DFT results

Crystal & Space group & System & Method & Remark & Ideal shear strength (first peak of the true stress) [GPa] \\
\hline
Co & P6$_3$/mmc, no. 194 & in shear on (10-10) along [-12-10], other stresses relaxed & RPBE & the same calculation in PBEsol missed its lab check; the functionals may not fail in the same way & 6.39 \\